First-principles data

Compound  Space group  System  Functional  Remark  Result
orthorhombic ZrSi₂  Cmcm  cleavage along the (101) plane, C49 structure, axes c < a < b, a cut that shares one atomic plane's atoms between the two sides, with Si outermost on one side and Zr and Si on the other  RPBE on rescaled r2SCAN geometries  not checked against measurements; may depend on the slab's thickness  work of cleavage into two relaxed (1×1) surfaces 2.86 J m⁻²
hexagonal Ru  P6₃/mmc  decohesion at a (0001) layer of copper atoms substituting for ruthenium, 7.9 Cu per nm² or 1 per 2 primitive cells of the plane, neutral cell, cut between atomic planes 2.13 Å apart  RPBE on rescaled r2SCAN geometries  not checked against measurements; may be of another magnetic state  relaxed W_sep (total for the two surfaces) 3.90 J m⁻²